Computed values

When one Ar atom on free-standing monolayer h-BN with a single N vacancy (the relaxed defect's two sides differ, and one is called the upper) is calculated with RPBE-D3(0) on r2SCAN+rVV10 geometries (remark: r2SCAN+rVV10 missed its lab check on the few such cases measured; partly strain, at r2SCAN+rVV10's lattice constant), the potential energy at the permeation saddle point relative to infinite gas–sheet separation is 9.01 eV and the barrier to pass through the sheet from its physisorption well on the upper side is 9.09 eV. We ran HSE06-D3(BJ) on r2SCAN+rVV10 geometries on one H2 molecule on free-standing monolayer h-BN with a divacancy (remark: r2SCAN+rVV10 missed its lab check on the few such cases measured; bonds of the sheet break open; one such state, which may not be the lowest) and found that its energy relative to the free gas (dissociated and chemisorbed) is -4.43 eV. We ran r2SCAN+rVV10 on atomic He (one atom) on free-standing graphene with a single-ring hexavacancy lined by 6 N atoms in place of its rim carbons (remark: r2SCAN+rVV10 missed its lab check on the few such cases measured) and found that its potential energy at the permeation saddle point relative to infinite gas–sheet separation is 0.063 eV, its physisorption energy (negative if bound) is -0.020 eV and its activation energy for permeation from the physisorbed state is 0.083 eV. We ran rev-vdW-DF2 on r2SCAN+rVV10 geometries on one NO molecule on free-standing pristine hexagonal bilayer SiO2 (remark: r2SCAN+rVV10 missed its lab check on the few such cases measured; partly strain, at r2SCAN+rVV10's lattice constant) and found that its potential energy at the permeation saddle point relative to infinite gas–sheet separation is 0.52 eV, its barrier to pass through the sheet from its deepest physisorption well is 0.64 eV and its barrier height from the potential well within the aperture to the top of the permeation energy profile is 0.56 eV.